Crystal; Case; Theory; Remark; ΔE‡_elec(gas) contribution to ΔG‡ (25 °C) [kJ/mol]; Continuum solvation contribution to ΔG‡ at 25 °C [kJ/mol]; ZPE contribution to ΔG‡ at 25 °C [kJ/mol]; Thermal enthalpy contribution to ΔG‡ at 25 °C [kJ/mol]; Activation entropy term −TΔS‡ at 25 °C [kJ/mol]
aqueous-phase rupture of the Si–O linkage by H2O, facilitated by H₃PO₄, in titanium silicate modeled as the cluster Si(OH)₃-OTi(OH)₃; 3 further explicit waters, etchant at 1 mol/L, associative path; ωB97M-V/SMD//B3LYP-D4; "this method missed its lab check; the metal has fewer neighbors than in many solids, so may react far more easily than its film; the metal may hold too few waters; forms with a further bridge, which can be much lower, were left out"; -57.9; 61.2; 15.5; -8.9; 76.5